| Formula | System | Theory | Remark | Isotropic component of the ¹⁷⁷Hf hyperfine tensor [MHz] | ¹⁷⁷Hf anisotropic hyperfine parameter b (A∥ = a + 2b) [MHz] |
|---|---|---|---|---|---|
| baddeleyite-type HfO2 | N-Si pair (N_{i}–Si_{Hf}), charge +2, spin 1/2, about C1 symmetry, nucleus: Hf with 7 O at 1.99 to 2.26 Å, 3.2 Å from the atom with the most spin | DFT-HSE06 | the isotropic part lacks core polarization | 5.80 | 0.89 |